- BaF₁₁Hf₂ [Ibam]: r²SCAN (remark: has imaginary modes; without LO-TO splitting) highest optical phonon frequency at Γ 603 cm^-1
- AuBF₅ [P4/n]: r²SCAN (remark: without LO-TO splitting) highest optical phonon frequency at Γ 1051 cm^-1
- AlFO₆P₂ [C2/c]: r²SCAN (remark: has imaginary modes; without LO-TO splitting) highest optical phonon frequency at Γ 1392 cm^-1
- BaO₇P₂Pb [Pnma]: r²SCAN (remark: has imaginary modes; without LO-TO splitting) highest optical phonon frequency at Γ 1154 cm^-1